Calculated properties

crystal; space group; functional; electronic density of states at the Fermi level N(EF) [per eV per atom]
NaCu4Sb2 (sodium copper antimonide); R-3m; DFT-r2SCAN; 0.24
Ti5Nb2O14 (titanium niobium oxide); Cmmm; r²SCAN+U; 0.14
Sr-Ag-Al compound Sr8Ag2Al; Cm; DFT-r2SCAN; 0.71
Ta2NbMoS8 (tantalum niobium molybdenum sulfide); Pmm2; r²SCAN+rVV10; 0.22
Ca2Ru12P7; P-6; DFT-r2SCAN; 0.49
CuPS3; C2/m; r²SCAN+rVV10; 0.34
Y-Fe-Sn compound Y2FeSn6; Cmmm; DFT-r2SCAN; 0.39
Sr-Ga-Al-Sn compound Sr5Ga2Al3Sn; P-6m2; DFT-r2SCAN; 0.37
Ti2Zn5Si (titanium zinc silicide); Pbam; DFT-r2SCAN; 0.37
YCoAl; Pnma; DFT-r2SCAN; 0.69
Pd-Ag-Au-Bi compound PdAgAuBi; F-43m; DFT-r2SCAN; 0.20
Ca-Ga compound Ca5Ga4; C2/m; DFT-r2SCAN; 0.58